When a single Mo adatom on Cu(100) with Ge in a quarter of its top layer is calculated with r²SCAN+rVV10 (remark: the adatom is metastable, as it's lower once it enters or rearranges the surface; the added element's arrangement is assumed), the energy change on exchange with a surface atom is -1.159 eV.
When the gas-phase ion-pair formation e⁻ + MnMe(CO)2 → MnMe(CO)⁻ + CO⁺ + e⁻ is calculated with PBE0-D3(BJ)//ωB97X-D3(BJ) (remark: not checked against measurements), the thermochemical threshold energy at 0 K is 14.06 eV.